Crystal, System, Method, Distance between the Mo-Mo neighbours that the load stretches most (at 0% strain) [Å], Largest void radius at 0% strain (measured to the nearest nucleus) [Å]
Si substituting for Mo at the Σ3 (111)[1-10] symmetric tilt grain boundary in bcc Mo, "uniaxial tensile strain along the GB normal at 0 K with fixed transverse dimensions, one silicon atom per 0.17 nm² of GB, bicrystal of 30 sites, 4.5 Å wide at its narrowest, 14 Å between GBs, strain measured from the undoped bicrystal's length", r2SCAN meta-GGA, 3.00, 2.1